Computed values

V3W6Mo2 in C2/m; PET-OMat-S (machine-learned potential); atomic volume: 15.4 A^3/atom